Computed values

1. PmYNb2O8 (I-4): r²SCAN electron effective mass in the ab plane 2.3 m₀, conduction-band effective mass along c 30 m₀
2. Y2InGe (#11): r²SCAN ε″ (interband, 0.5 eV) 27, ε″ (interband, 0.75 eV) 24, ε″ (interband, 1 eV) 15, ε″ (interband, 1.25 eV) 13, ε″ (interband, 1.5 eV) 13, ε″ (interband, 2 eV) 12